Calculated properties

Within PBE+D3, rocksalt NaCl (110) (10.0 Å thin film) is found to have an ionization potential (IP) of 6.22 eV. Measurements on NaCl (Fm-3m) find an ionisation energy of 9 eV.

Within PBE, a (111) thin film of Nb (t ≈ 10 Å, outermost Nb atoms replaced with Au) is found to have a work function Φ of 4.58 eV.

Within PBEsol, neutral interstitial O in MoP [P3m1] (+1.2% biaxial strain in the (0001) plane, 36-atom supercell) is found to have a maximum host-atom displacement of 0.129 angstrom.

ZrIn3CN3 [Pm-3m] was studied in PET-OMat-S (machine-learned potential), where its cell volume per atom equals 13.2 A^3/atom.

ordered GaP0.2As0.8 [R3m] was studied in WC, where its calculated VBM–CBM gap equals 0.72 eV. Experimentally, GaP0.2As0.8 (alloy, F-43m) has a band gap of 1.65 eV (300 K, direct, electroreflectance).

ordered Hg0.5Zn0.5Te [P3m1] was studied in Stillinger-Weber (force field), where its cell volume per atom equals 30.9 A^3/atom.

Within LDA, a (001) slab of lautite (CuAsS) [Pnma] (5.4 Å thin film) (remark: doubtful) is found to have a work function Φ of 4.79 eV.

Ga substituting for Si in 3R-CaSi2 [R-3m] (under -1.2% of biaxial strain in the (0001) plane, 1 in 32) was studied in r²SCAN, where its substitutional energy equals 0.14 eV.

Neutral Te on the Na site in NaSbTe2 [R-3m] (supercell of 28 atoms) was studied in PBEsol, where its calculated HOMO-LUMO gap equals 0.000 eV.

Within PET-OMAD-S (machine-learned potential), Cd4ZnSeS4 [Cm] is found to have a polycrystalline transverse sound velocity of 1.953 km/s and a θD^el of 226.5 K.

Within LDA, a two-dimensional structure of ordered Hf0.75Ti0.25S2 [P2/m] (2-layer slab) is found to have an electron affinity χ of 5.77 eV.

Within PBEsol, a (110) thin film of CuSn4 (t ≈ 8 Å, outermost Sn atoms replaced with Al) is found to have a work function Φ of 4.26 eV.